Calculated properties

Th2Co3Au (P-6m2) | PET-OMat-S (machine-learned potential) (remark: doubtful: the cell and its end members may not have kept one structure) | energy of mixing ΔE_mix (reference states: ThAu2 and ThCo2, both in space group P6/mmm): 108.2 meV/atom